Q: What does PBEsol give for Ca5S4Se in I4/mmm?
A: The VRH shear modulus G is 40.16 GPa, the Young's modulus (Voigt–Reuss–Hill average) is 98.28 GPa, the elastic stiffness coefficient c11 is 109.9 GPa, the elastic stiffness coefficient c12 is 45.61 GPa and the elastic stiffness coefficient c13 is 22.01 GPa.

Q: What does r2SCAN-L give for Sc2RhNi in P4/mmm?
A: The V/N is 16.2 Å³ per atom.

Q: What does vdW-DF3-opt2 give for ordered Ba0.5Ca0.5NiSi in P4mm?
A: The calculated bandgap is 0.00 eV.

Q: What does PBEsol give for ilmenite CdSnO3 in R-3?
A: The compression modulus is 144 GPa.
In experiments on CdSnO3 (phase not stated), the bulk modulus is 185 GPa.